Simulation summary

Formula  System  Theory  Remark  Result
amorphous InGaZnO4 of low density (5.53 g/cm³)  Ga atom (bonded to 4 O; 3.38 Å from the defect) at an O vacancy holding two H (charge 0; as two H on metals; the missing O was bonded to 1 Ga and 2 Zn; nearest metals Zn at 1.7 Å, Ga at 2.2 Å, Zn at 2.6 Å, Zn at 3.3 Å and Ga at 3.7 Å)  LAK on r2SCAN geometries  such values missed their lab check; a learned potential made the glass; includes a lasting rearrangement of the glass; the sign means little, as η is near 1  quadrupole coupling C_Q of ⁷¹Ga 17.0 MHz
gas-phase dissociative ionization e⁻ + GaCl2(NEt2) → GaCl(NEt2)⁺ + Cl + 2 e⁻  -  r2SCAN-D4//ωB97X-D3(BJ)  not checked against measurements  thermochemical threshold energy at 0 K 11.02 eV
Al-O bond breaking by H2O2(aq), without O-O scission, in Al2O3 modeled as an Al(OH)F(H2O)-OAl(OH)2(H2O) cluster  3 further explicit waters, etchant at 1 mol/L, a path on which the metal first binds the new group  ωB97M-V/SMD//B3LYP-D4  this method missed its lab check; includes the metal's uptake of water; the metal may hold too few waters; forms with a further bridge, which can be much lower, were left out  Gibbs energy of the reactant complex relative to the separated reactants (25 °C) -4.5 kJ/mol; Gibbs energy of the first transition state relative to the separated reactants (Al-O forms, 25 °C) 1.2 kJ/mol; Gibbs energy of the first intermediate relative to the separated reactants (with the bond whole and a new group other than water on the metal, 25 °C) -14.2 kJ/mol; Gibbs energy of the second transition state relative to the separated reactants (3 H transfers, 25 °C) 11.3 kJ/mol; Gibbs energy of the second intermediate relative to the separated reactants (with the bond whole and a new group other than water on the metal, 25 °C) -21.6 kJ/mol; Gibbs energy of the third transition state relative to the separated reactants (Al-O breaks, 25 °C) 24.2 kJ/mol
the aqueous conversion of [Cr(C2H7NO)(H2O)5]³⁺ (octahedral, quartet, ligand bound by 1 alcohol O, protonated at amine N) to [Cr(C2H8NO)(OH)(H2O)4]³⁺ (octahedral, quartet, ligand bound by 1 alcohol OH, protonated at amine N and coordinated alcohol O)  balanced by liquid water; ligand, in any protonation state: ethanolamine  ωB97M-V/SMD//B3LYP-D4 with 12 explicit outer waters and a learned potential's vibrations  not checked against measurements; unsure by about 10 kJ/mol  standard Gibbs energy change at 25 °C 2.0 kJ/mol
the reaction Mo(CH2CHCH2)* → Mo* + CH2CHCH2* on Mo(111)  -  rev-vdW-DF2  this method puts whole depositions too far uphill  reaction energy (each species adsorbed separately) 0.29 eV
splitting of adsorbed SiH2I2 into adsorbed SiH2I and one iodine adatom on Si-terminated CoSi2(111) with silicon predeposited at an areal density of 16.1 atoms/nm²  1.12 nm² cell  harmonic transition-state theory on optB88-vdW//rev-vdW-DF2  the same calculation in rev-vdW-DF2 missed its lab check on clean surfaces' barriers  log10 of the forward rate constant in s⁻¹ (200 °C) 7.2; log10 of the forward rate constant in s⁻¹ (300 °C) 8.1; log10 of the forward rate constant in s⁻¹ (400 °C) 8.7; log10 of the backward rate constant in s⁻¹ (300 °C, per site at unit coverages) -1.3; log10 of the reaction probability per collision from the gas (300 °C) -3.6
Si4O5N2 glass  one H2O molecule, at one cell's bottleneck, in a ring of 8 Si, 3 N and 5 O atoms, centred 2.07 Å from the nearest atom of the undisturbed glass, closest contact H to O 1.73 Å, at the transition state  r2SCAN+rVV10  a learned potential made the glass; for the intact gas, which may also react with the glass; a lower path may be missing  harmonic wavenumber of the guest with the glass held still (7th highest mode) 410 cm-1; harmonic wavenumber of the guest with the glass held still (8th highest mode) 280 cm-1
a-In-Ga-O (cation ratio In:Ga = 1:1)  Ga atom (bonded to 4 O and 1 H; to 5 O without the defect; 2.08 Å from the defect) at an O vacancy holding one H (charge +1; as H on metal; the missing O was bonded to 2 In and 2 Ga; nearest metals In at 2.2 Å, Ga at 2.4 Å, Ga at 2.4 Å, In at 2.8 Å and Ga at 3.4 Å)  DFT-r2SCAN  not checked against measurements; a learned potential made the glass; without the cell's charged background, about 0.2 eV higher per unit of positive charge; with the core hole its sign may differ  initial-state Ga 1s binding-energy shift (relative to its element's mean in the defect-free film) 0.29 eV; initial-state Ga 1s binding-energy shift (relative to the same atom without the defect) -0.02 eV
Ti–Au pair (neutral atoms, isolated)  lowest electronic state found, head-on collision, by centre-of-mass energy  scalar-relativistic MP2  not checked against measurements  distance of closest approach (at 1 eV) 1.865 Å; distance of closest approach (at 3 eV) 1.765 Å; distance of closest approach (at 10 eV) 1.575 Å; distance of closest approach (at 30 eV) 1.352 Å; distance of closest approach (at 100 eV) 1.094 Å
β-Si3N4(0001) terminated with 6.0 NH2 and 6.0 NH groups per nm²  reaction N-H* + SiMe3Cl → N-SiMe3* + HCl (first ligand exchange), 1.50 nm² cell  transition-state theory on r2SCAN+rVV10  this method missed its lab check on barriers  log10 of the rate of crossing the barrier in s⁻¹ (from the gas at 1 Torr, per free site, 100 °C) -8.5; log10 of the rate of crossing the barrier in s⁻¹ (from the gas at 1 Torr, per free site, 200 °C) -6.9; log10 of the rate of crossing the barrier in s⁻¹ (from the gas at 1 Torr, per free site, 300 °C) -5.8; log10 of the rate of crossing the barrier in s⁻¹ (from the gas at 1 Torr, per free site, 400 °C) -5.0; log10 of the rate constant of crossing the barrier in s⁻¹ (from the adsorbed state, 100 °C) -1.9; log10 of the rate constant of crossing the barrier in s⁻¹ (from the adsorbed state, 200 °C) 0.8
CuCl on CH3CH(CH2)CH3-covered, Al-terminated θ-CuAl2(001) (CH3CH(CH2)CH3 coverage 3.4 nm⁻²)  1.46 nm² cell  RPBE//rev-vdW-DF2  the same calculation in rev-vdW-DF2 missed its lab check on clean surfaces; the surface itself rearranges; an adsorbed state may be short-lived  change in adsorption energy from the clean surface (positive if weaker) 0.52 eV
nitrogen interstitial at the Σ5 (210)[001] symmetric tilt GB in RuAl (CsCl structure type)  one solute atom per 1.19 nm²  DFT-r2SCAN  not checked against measurements; the host has moments that may be an artifact  Rice-Wang change in the work of separation per solute atom (negative if embrittling) (solute at its most stable site on either fracture surface) -1.08 eV; change in the work of separation per area (solute at its most stable site on either fracture surface) -0.14 J/m²; free-surface segregation energy from an interstitial site in bulk RuAl (negative if bound) (solute at its most stable site on either fracture surface) -1.21 eV
Si(100)-(2×1) with the dangling bond of every dimer atom saturated by one F  In atom (in C2H6In; bonded to 2 C, and to F of the surface) of reacted InMe3 (split into C2H6FIn (with F from the slab, with no bond to the surface) and CH3 (on Si)), coverage 0.85 per nm²  HSE06 ΔSCF on r2SCAN+rVV10 geometries  its lab check passed, but had no case like this; its calibration, in a metal, may not carry over; other products may be lower  core-level In 3d5/2 binding energy (from the vacuum level of the adsorbate-free surface, calibrated to one measured line) 451.21 eV
bare Ru(0001) surface  HfCl4 adsorbed on a full inhibitor layer of methanesulfonic acid (bound by MeSO3H → CH3SO3* + ½ H2; 5.7 per nm²), less one molecule per cell,, 1.57 nm² cell  transition-state theory on optB88-vdW//r2SCAN+rVV10  not checked against measurements; a better pose may have been missed; the inhibitors move aside, over an unknown barrier; with estimated vibrations  Arrhenius activation energy of molecular desorption (250 °C) 1.58 eV; log10 of the rate constant of molecular desorption in s⁻¹ (150 °C) -1.9; log10 of the rate constant of molecular desorption in s⁻¹ (250 °C) 1.8; log10 of the rate constant of molecular desorption in s⁻¹ (350 °C) 4.2
gas-phase electron-impact dissociative ionization Sb(OH)3 + e⁻ → OH⁺ + Sb(OH)2 + 2e⁻  -  PBE0-D3(BJ)//ωB97X-D3(BJ)  not checked against measurements  thermochemical threshold energy at 0 K 16.67 eV
Hf(NMe2)4 adsorbed on hydroxylated monoclinic ZrO2(-111), with 4.5 bridging OH per nm²  coverage 0.75 per nm², intact  r2SCAN+rVV10  a bond of the surface opens  deformation energy of the surface 1.29 eV; deformation energy of the adsorbate 2.87 eV; interaction energy of the deformed adsorbate and surface -7.13 eV; nonlocal dispersion term of the adsorption energy -1.13 eV